DFT results

| Compound | Method | Remark | Segregation energy from the energetically most favorable site in bulk tantalum (negative if exothermic) [eV] |
|---|---|---|---|
| oxygen diffusing along a symmetric Σ3 (111)[1-10] tilt grain boundary in BCC tantalum | r²SCAN | this method missed its lab check | -0.59 |